First-principles data

We ran HSE06@PBE on AlGaN2 in No. 156 ((0001) biaxial strain, ε∥ = -3%, ε⊥ = 0) and found that its calculated band gap is 4.17 eV.

We ran PW91 on La4TeS3O4 in Cm and found that its calculated band gap is 0.77 eV.